Simulation summary

We ran LDA against the same structure on CoP2 (cobalt diphosphide) [Pnnm] (compare: structure) and found that its ΔE (LDA) relative to the lower-lying structure reported for this attempt is 40 meV/atom. When KTl2 [Fd-3m] (compare: structure) is calculated with LDA against the same structure, the ΔE (LDA) relative to the lower-lying structure reported for this attempt is 49 meV/atom. When PdBi2 [I4/mmm] (compare: structure) is calculated with LDA against the same structure, the ΔE (LDA) relative to the lower-lying structure reported for this attempt is 52 meV/atom. We ran LDA against the same structure on rock-salt scandium monosulphide [Fm-3m] (compare: structure) and found that its ΔE (LDA) relative to the lower-lying structure reported for this attempt is 19 meV/atom. When CaRh2P2 [I4/mmm] (compare: structure) is calculated with LDA against the same structure, the ΔE (LDA) relative to the lower-lying structure reported for this attempt is -22 meV/atom. When CuTe [F-43m] (compare: structure) is calculated with LDA against the same structure, the ΔE (LDA) relative to the lower-lying structure reported for this attempt is 59 meV/atom. When CaAl2S4 [I-4] (compare: structure) is calculated with LDA against the same structure, the ΔE (LDA) relative to the lower-lying structure reported for this attempt is 59 meV/atom.